First-principles data

| Crystal | Case | Theory | Remark | Result |
|---|---|---|---|---|
| AlMe2Cl adsorbed on bare θ-TaN(0001), ending in Ta | molecular adsorbate, areal density 1.12 nm⁻² | r²SCAN+rVV10 in VASP | this method missed its lab check; counts from the monomer, though the vapour can be largely dimers; the surface is metastable, as it has a lower form; at best metastable, as a reacted form is lower in r2SCAN+rVV10 | adsorption energy E_ads (negative = exothermic) -2.67 eV |
| SiH2I2 adsorbed on Si-terminated ZrSi2(021) (axes c < a < b) | - | rev-vdW-DF2 | this method missed its lab check; some starts fell apart, so it may be short-lived | E_ads (negative if bound) -0.70 eV; E_form (ref. HI(g), SiH4(g), H2(g)) -2.03 eV |
| CH4 adsorbed on H-terminated Si(110), with one H on each top Si atom | molecular adsorbate, areal density 0.80 nm⁻² | rev-vdW-DF2//r²SCAN+rVV10 | not checked against measurements | adsorption energy E_ads (negative = exothermic) -0.10 eV |
| SiMe3Cl adsorbed on W(110), with half a layer of O in threefold hollows (2×1) | molecular adsorbate, areal density 0.88 nm⁻² | r²SCAN+rVV10 | not checked against measurements; at best metastable, as a reacted form is lower in r2SCAN+rVV10 | adsorption energy E_ads (negative = exothermic) -0.65 eV |
| atomic N adsorbed on amorphous SiO2 with 4.1 OH per nm² | coverage 0.69 per nm² | RPBE-D3//r²SCAN+rVV10 | the same calculation in r2SCAN+rVV10 missed its lab check; one small patch, and a learned potential made the glass; the surface is metastable, as it has a lower form; a bond of the surface opens | adsorption energy E_ads (negative = exothermic) -1.44 eV; adsorption energy referenced to half a gas-phase N2 molecule 3.62 eV |
| H2O adsorbed on Ir(111) | - | rev-vdW-DF2 | this method missed its lab check | E_ads (negative if bound) -0.53 eV |
| CO on O-terminated TiN(111), with a full O layer occupying the next N layer's sites | molecular adsorbate, areal density 1.08 nm⁻² | r²SCAN+rVV10 | not checked against measurements; an idealized termination | adsorption energy E_ads (negative = exothermic) -0.13 eV |
| HCl/H(1 ML, fcc)/Ru(0001) | molecular adsorbate, areal density 0.99 nm⁻² | r²SCAN+rVV10 | not checked against measurements | adsorption energy E_ads (negative = exothermic) -0.18 eV |
| HBr on amorphous Si2N2O with 1.7 NH2/nm², 3.4 OH/nm² and 3.4 NH/nm² | molecular adsorbate, areal density 0.85 nm⁻² | ωB97M-V//r²SCAN+rVV10 | not checked against measurements; one small patch, and a learned potential made the glass; the surface is metastable, as it has a lower form; at best metastable, as a reacted form is lower in r2SCAN+rVV10 | adsorption energy E_ads (negative = exothermic) -0.41 eV |
| H2O adsorbed on amorphous Al2O3 with 7.2 F per nm² | coverage 0.90 per nm², intact | r²SCAN+rVV10 | not checked against measurements; one small patch, and a learned potential made the glass; the surface is metastable, as it has a lower form; a bond of the surface opens | adsorption energy E_ads (negative = exothermic) -1.39 eV |
| CpH adsorbed on Si-terminated NbSi2(10-12) | - | r²SCAN+rVV10//rev-vdW-DF2 | the same calculation in rev-vdW-DF2 missed its lab check | E_ads (negative if bound) -1.61 eV; ΔE_form (ref. CH4(g) and H2(g)) 5.16 eV |
| MeOH adsorbed on fluorinated rutile TiO2(110), with 5.2 terminal F and 5.2 bridging F per nm² | molecular adsorbate, areal density 0.87 nm⁻² | ωB97M-V//r²SCAN+rVV10 | not checked against measurements; depends on the slab's thickness; the surface is metastable, as it has a lower form | adsorption energy E_ads (negative = exothermic) -0.53 eV |
| O adatom on amorphous HfO2 with 6.7 OH/nm² | adsorbate loading of 0.84 per nm² | ωB97M-V//r²SCAN+rVV10 | not checked against measurements; one small patch, and a learned potential made the glass; a bond of the surface opens | adsorption energy E_ads (negative = exothermic) -2.43 eV; adsorption energy referenced to half a gas-phase O2 molecule 0.24 eV |
| CH2 adsorbate on dimerized Si0.5Ge0.5(100), 2×1 reconstruction, every dimer atom carrying exactly one H | molecular adsorbate, areal density 0.82 nm⁻² | rev-vdW-DF2//r²SCAN+rVV10 | not checked against measurements; one random arrangement of the alloy; at best metastable, as a reacted form is lower in r2SCAN+rVV10; a bond of the surface opens | adsorption energy E_ads (negative = exothermic) -3.93 eV |
| HBr adsorbed on monolayer WS2 (freestanding) | molecular adsorbate, areal density 0.72 nm⁻² | rev-vdW-DF2//r²SCAN+rVV10 | not checked against measurements | adsorption energy E_ads (negative = exothermic) -0.17 eV |
| SiCl4 adsorbed on GaN(0001), with H on three in four of the top Ga atoms | molecular adsorbate, areal density 0.95 nm⁻² | RPBE-D3//r²SCAN+rVV10 | not checked against measurements; the slab has an unscreened polarization field; at best metastable, as a reacted form is lower in r2SCAN+rVV10; a bond of the surface opens | adsorption energy E_ads (negative = exothermic) -0.56 eV |